First-principles data

crystal & system & method & remark & ferroelectric switching barrier [meV per formula unit] & energy of the polarization-reversed state with respect to the starting state, for a fixed dopant arrangement [meV per formula unit] & half the switched polarization along c [μC/cm²] \\
\hline
polar Pca2₁ HfO$_{2}$ containing Nd on 6.25% of cation sites together with compensating O-site vacancies on 1.56% of O sites & (111) film at 0% biaxial strain, one quasi-random Hf30Nd2O63 cell, uniform polarization reversal with oxygen crossing the cation planes, through Pbcm & r²SCAN & not checked against measurements & 166.1 & 5.2 & 67.9 \\
polar Pca2₁ Hf$_{0.5}$Zr$_{0.5}$O$_{2}$ containing Er on 6.25% of cation sites together with compensating O-site vacancies on 1.56% of O sites & (001) film at -2% biaxial strain, one quasi-random Hf15Zr15Er2O63 cell, uniform polarization reversal with the polar and spacer layers swapping roles & r²SCAN & not checked against measurements & 53.0 & 21.6 & 53.2 \\